{"compound": "the reaction CHC(O)O* + O* → CC(O)O* + OH* on Mo(110)", "method": "RPBE//rev-vdW-DF2", "remark": "not checked against measurements", "reaction energy relative to isolated adsorbed species, without coadsorbate interactions [eV]": 1.11}
{"compound": "transformation of surface-bound Mo(NH2)F into surface-bound Mo(HF)(NH) on the Mo/N-terminated (001) facet of β-phase Mo2N", "method": "rev-vdW-DF2", "remark": "this method puts whole depositions too far uphill", "reaction energy relative to isolated adsorbed species, without coadsorbate interactions [eV]": 2.07}
{"compound": "surface reaction CH3C(N)NCH(CH)CH2_ads → CH3C(N)N_ads + CH2CHCH_ads at the Al/Co-terminated (110) surface of CoAl", "method": "RPBE//rev-vdW-DF2", "remark": "not checked against measurements", "reaction energy relative to isolated adsorbed species, without coadsorbate interactions [eV]": -0.61}
{"compound": "m-ZrO2(-111) hydroxylated with 4.5 bridging OH nm⁻²", "system": "reaction O-[C3H9Si]* + MoCl5 → O-MoCl4* + [C3H9Si]Cl at a full inhibitor layer of (dimethylamino)trimethylsilane (bound by SiMe3(NMe2) + H* → SiC3H9* + C2H7N; 3.0 per nm²), less one molecule per cell,, 1.33 nm² periodic slab model", "method": "r2SCAN+rVV10", "remark": "not checked against measurements; other bonds change too", "energy change of reaction from isolated reactants to adsorbed products [eV]": -2.99, "reaction energy to the fully separated products, referenced to the separated reactants [eV]": -2.43}